Calculations on an atomically thin sheet of ordered AlSe0.5S0.5 with r²SCAN+D4 (remark: doubtful: it includes the strain energy of another functional's geometry) yield an enthalpy of formation of -0.89 eV per atom. With GGA-PBE, we obtain for PtAg (P3m1) (4/4 SL) a mean density of states in a window of roughly ±0.4 eV centred on EF of 0.834 states/eV per atom.